Task: estimate the DFT (r2SCAN) result for Ca(OH)$_{2}$·5H$_{2}$O (P1, triclinic).
Answer: crystal density 1.86 g/cm3, signed distance to the hull of all other phases (positive above) 31 meV/atom and cohesive energy 3.76 eV/atom

Q: What does hybrid DFT (HSE06) give for LiIn2AlCl6 (Fm-3m)?
A: The calculated E$_{g}$ (direct) is 4.12 eV.